First-principles data

| compound | symmetry | case | method | remark | result |
|---|---|---|---|---|---|
| R-niobium pentoxide | C2/m | (010) face, 5.7 Å thin film | DFT (PBEsol) | - | surface energy 0.68 J/m2 |
| CaRuNiSi2 | I-4m2 | (100) face, 5.9 Å thin film | BLYP | doubtful: it includes the strain energy of another functional's geometry | surface energy 1.32 J/m2 |
| Ca2ScPt7P3 | I-4m2 | neutral interstitial Ne, relative to the pure elements, supercell of 26 atoms | SevenNet-l3i5 (machine-learned potential) | - | defect formation energy 0.36 eV |
| Mg3Y3Ir2Au | - | (10-10) film, about 13 Å thick (on the ordered crystal's own axes) | DFT (PBEsol) | - | density of states within about 0.2 eV of the Fermi level 0.641 states/eV per atom |
| YLuO3 | R-3 | (10-11) surface, 9.3 Å film | DFT (PBEsol) | - | surface energy 1.75 J/m2 |
| PbSnO3 (lead metastannate) | R-3 | (11-20) face, 5.5 Å thin film | DFT (r2SCAN) | - | electron affinity 3.32 eV |
| PdTe | R-3m | As substituting for Te, 1 in 14 | SOGGA | doubtful: it includes the strain energy of another functional's geometry | substitution energy 0.49 eV |
| Sc3SnN2 | P63/mmc | neutral interstitial Sn, relative to the pure elements, supercell of 36 atoms | DFT (PBEsol) | - | defect formation energy 5.72 eV |
| VCrFe | P4/nmm | (100) face, 5.7 Å thin film | DFT (PBEsol) | doubtful | work function 4.02 eV |
| MgRu6As4 | P-6m2 | neutral Ru vacancy (11-fold site), relative to the pure elements, supercell of 33 atoms | PET-OMAD-S (machine-learned potential) | - | defect formation energy 0.72 eV |
| Sc3Zn4Si2 | P-62m | - | DFT (r2SCAN) | - | computed band gap 0.00 eV |
| BaIn | Cmcm | - | DFT (PBEsol) | - | volume 34.4 Å³/atom |
| Ag3NO3Se | R3c | P substituting for Se, 1 in 4 | DFT (PBEsol) | - | substitution energy -5.03 eV |
| CuAlSeTe | Cc | - | BLYP | doubtful: it includes the strain energy of another functional's geometry | energy of formation -0.58 eV/atom |
| Sn2GeSi3N8 | Cc | - | hybrid DFT (HSE06) | - | volume 12.6 Å³/atom |
| CoPt3 | - | film, in (111) orientation,, roughly 11 angstroms thick | DFT-LDA | - | net moment 0.67 μB/atom |